{"formula": "a-HfO2 with a surface OH coverage of 6.7 per nm²", "case": "reaction O-H* + Ru(tmm)(CO)3 → O-Ru(CO)3(tmm·H)* (Ru(tmm)(CO)3 = tricarbonyl(trimethylenemethane)ruthenium) at a full inhibitor layer of acetic acid (bound by AcOH + OH* → C2H3O2* + H2O; 6.7 per nm²), less one molecule per cell,, cell footprint 1.19 nm²", "xc": "HSE06-D3(BJ)//r2SCAN+rVV10", "remark": "not checked against measurements; a surface atom is drawn up, over an unknown barrier; one patch of a glass that a learned potential made", "energy change of reaction from isolated reactants to adsorbed products [eV]": 0.73}
{"formula": "amorphous form of In2O3", "case": "O atom (bonded to 3 In at 2.09 to 2.23 Å), undefected host, quenched structure no. 1", "xc": "LAK on r2SCAN geometries", "remark": "such values missed their lab check; a learned potential made the glass", "electric quadrupole coupling constant C_Q of the O-17 nucleus [MHz]": 2.11}
{"formula": "amorphous In-Ga-Zn oxide (In:Ga:Zn = 1:1:4)", "case": "O atom (bonded to 1 Ga and 2 Zn; 3.14 Å from the defect) at interstitial H (charge -1; as H on metal; nearest metals Zn at 1.7 Å, In at 1.8 Å, Zn at 2.6 Å, Ga at 3.2 Å and Zn at 3.2 Å)", "xc": "LAK on r2SCAN geometries", "remark": "such values missed their lab check; a learned potential made the glass; usually not the lowest form at this charge", "electric quadrupole coupling constant C_Q of the O-17 nucleus [MHz]": 3.38}
{"formula": "NiI on the Al/Ni-terminated (110) surface of NiAl", "xc": "r2SCAN+rVV10//rev-vdW-DF2", "remark": "the same calculation in rev-vdW-DF2 missed its lab check", "formation energy with Ni(s), HI(g) and H2(g) as reference states [eV]": -0.77}
{"formula": "amorphous InGaZnO4 of low density (5.24 g/cm³)", "case": "O atom (bonded to 2 Ga and 1 Zn; 3.58 Å from the defect) at an O vacancy holding one H (charge +1; as H on metal; the missing O was bonded to 1 In and 2 Zn; nearest metals Zn at 1.8 Å, In at 2.2 Å, Zn at 2.9 Å, Ga at 3.1 Å and Ga at 3.2 Å)", "xc": "r²SCAN", "remark": "such values missed their lab check; a learned potential made the glass", "electric quadrupole coupling constant C_Q of the O-17 nucleus [MHz]": 5.49, "ηQ": 0.22}
{"formula": "Al3Sc", "sg": "Pm-3m", "case": "free-standing 1.89 nm thick (111) film, 8 atomic layers, with 3.5 O atoms/nm² adsorbed in an ordered layer on the top face, 300 K, current along [10-1]", "xc": "PBEsol on rescaled r2SCAN geometries", "remark": "not checked against measurements", "G_ball/W [G₀/nm]": 7.95, "conductance per unit cross-section in the ballistic limit [×10¹⁵ S/m²]": 0.327, "ballistic G/A as a fraction of the bulk value": 0.568, "electrical conductivity normalized to the bulk value for the same constant relaxation time": 0.307, "ballistic conductance normalized to the clean-film value in the same crystallographic direction": 0.866}
{"formula": "unsupported (111) nanosheet comprising 5 cationic layers of orthorhombic Pca21-Hf0.5Zr0.5O2", "case": "[001] polar axis, layer-by-layer Hf/Zr ordering, biaxial strain ε = +1.5%, adsorbate-free", "xc": "r2SCAN on r2SCAN+rVV10 geometries", "remark": "not checked against measurements", "E_bulk(parent crystal, same strain) − E_bulk(monoclinic P21/c, unstrained) [meV per cation]": 65.7, "vacuum level offset ΔE_vac (positive polar face minus negative polar face) [eV]": -1.29}
{"formula": "tetragonal (P42/nmc) Hf0.5Zr0.5O2:Gd with Gd at a cation-site fraction of 6.25% and compensating V_O at an O-site fraction of 1.56%", "case": "coherent with the (111) plane of the polar phase at -1% biaxial strain, in its own most stable orientation, one SQS supercell (Hf15Zr15Gd2O63)", "xc": "HSE06 on r2SCAN+rVV10 geometries", "remark": "the same calculation in r2SCAN+rVV10 missed its lab check", "energy referenced to the polar Pca21 film [meV per formula unit]": 11.1}